Simulation summary

Compound; Symmetry; System; Functional; Remark; Result
trigonal K2GeF6; -; -1.5% uniaxial strain along [0001]; LDA; doubtful; hole effective mass (harmonic mean over directions) 4.574 m_0
TiReSi; P-62m, no. 189; -; optB88-vdW; -; computed energy gap 0.00 eV